We ran PBEsol on Pd2AuSi4 in R-3m and found that its frequency of the lowest Γ-point optical mode (negative values denote imaginary frequencies) is 25.20 cm^-1.

When a neutral Pt-on-S antisite in SnPt2S2Se4 in C2/m (27-atom cell, from the pure elements) is calculated with HSE06 (remark: doubtful: it includes the strain energy of another functional's geometry), the defect formation energy is 1.3 eV.

When the (110) Mo$_5$Nb$_4$Ti surface in P4/mmm (film thickness 4.5 Å) is calculated with PBEsol, the work function is 4.5 eV.

When AlInAu$_2$Te$_4$ in I$\bar{4}$2m is calculated with r2SCAN, the formation energy per atom is -0.3 eV atom⁻¹.